First-principles data

* BaSr2Pb2Nb4O15 (space group No. 156): MACE-MPA-0 (machine-learned potential) (remark: doubtful: the cell and its end members may not have kept one structure) energy of mixing from Ba3Pb2Nb4O15 and Sr3Pb2Nb4O15 in the P3m1 structure -3.393 meV/atom